Computed values

At the BEEF-vdW level, the (1 0 0) surface plane of DyCuAs2 (space group P4/nmm) (3.9 Å thin film) shows a spin polarization near E_F of -66.16 % and a largest single-site spin moment (m_max) of 4.447 Bohr magnetons.
According to r²SCAN, Pb3CdSeTe3 (space group Cm) has a formation energy from the elements of -0.52 eV/atom.